First-principles data

DD-PBE0 on HSE06 geometries predicts that S on N's site next to Sc on Al's site in wurtzite AlN [P63mc] (charge 0, spin 1/2, about Cs symmetry, nucleus: N with 4 Al at 1.87 to 1.91 Å, 5.34 Å from the atom with the most spin) (remark: rough, as it's sensitive to the k-mesh) has an isotropic hyperfine parameter A_iso of ¹⁴N of 3.67 MHz and a ¹⁴N anisotropic hyperfine constant b (A∥ = a + 2b) of 0.16 MHz.